DFT results

According to r2SCAN, Ge (Fd-3m) (in tension along [221], other stresses relaxed) (remark: on a k-mesh that may miss the band edges) has a calculated Eg at 0% strain in tension of 0.31 eV, a calculated Eg at 1% strain in tension of 0.20 eV, a calculated Eg at 2.5% strain in tension of 0.00 eV, a calculated Eg at 5% strain in tension of 0.00 eV, a calculated Eg at 7.5% strain in tension of 0.00 eV and a calculated Eg at 10% strain in tension of 0.00 eV.
At the r2SCAN level, InP (F-43m) (under a constant hydrostatic tension of 2 GPa, in shear on (111) along [11-2], other stresses relaxed, stress and strain counted from the hydrostatic state) (remark: on a k-mesh that may miss the band edges) shows a calculated band-gap energy under 0% shear deformation of 0.83 eV, a calculated band-gap energy under 1.4% shear deformation of 0.80 eV, a calculated band-gap energy under 3.5% shear deformation of 0.74 eV, a calculated band-gap energy under 7% shear deformation of 0.64 eV, a calculated band-gap energy under 10.5% shear deformation of 0.56 eV and a calculated band-gap energy under 14% shear deformation of 0.49 eV.
According to HSE06, the Σ3 (441)/(225)[1-10] asymmetric tilt grain boundary in diamond-cubic Si (remark: from thin grains and few k-points, so it can be tenths of an eV off; the two grains' band edges are offset, which narrows the gap) has a calculated gap energy Eg of 0.00 eV.
At the HSE06 on r²SCAN geometries level, SrTiO3 (Pm-3m) (cubic perovskite structure, in shear on (110) along [001], other stresses relaxed) (remark: in r2SCAN the structure is unstable, or nearly so, even before it's strained; on a coarse k-mesh that may miss the band edges) shows a band-gap energy at the highest point of the r2SCAN stress–strain curve of 1.05 eV.